Simulation summary

With PBEsol+SOC, we obtain for Ca2CoCuO4 in Cmmm, orthorhombic a near-Fermi-level density of states (DOS, window half-width ≈ 0.4 eV) of 0.515 states/eV per atom, a highest spin moment of any atom of 2.338 μB and a largest magnitude of the atomic orbital moment μL of 0.334 μB.